a-HfO2 surface prepared with 6.7 OH per nm² and then dosed to an uptake of 3.3 HCl per nm², removal of one surface atom as H2O(g), 1.20 nm² cell by RPBE//r²SCAN+rVV10 (remark: not checked against measurements; a rebuilt layer, which a real surface needn't reach; an upper bound; one patch of a glass that a learned potential made) → energy required for removal at the least strongly held site found, any ligands being taken from the surface 0.17 eV
a-Si3N4 with 4.3 NH2/nm² and 4.3 NH/nm², reaction [C5H7O2]* + Mo(MeCp)(CO)2(NO) → [C5H7O2]Mo(MeCp)(CO)(NO)* + CO (Mo(MeCp)(CO)2(NO) = dicarbonyl(methylcyclopentadienyl)(nitrosyl)molybdenum) at a full inhibitor layer of acetylacetone (enol) (bound by Hacac + NH2* → C5H7O2* + NH3; 3.4 per nm²), less one molecule per cell,, 1.16 nm² cell, gas at 10 Pa by transition-state theory on ωB97M-V//r²SCAN+rVV10 (remark: not checked against measurements; an unconfirmed saddle; its edge-sharing tetrahedra may be unusually reactive; one patch of a glass that a learned potential made; the slab has a lower form; with estimated vibrations) → Arrhenius activation energy referenced to the adsorbed state at 250 °C 1.96 eV, log10 of the rate constant from the adsorbed state in s⁻¹ at 250 °C -5.8, decadic logarithm of the reverse reaction rate constant, k in s⁻¹, at 250 °C 1.2, log10 of the reactive sticking probability at 250 °C -15.7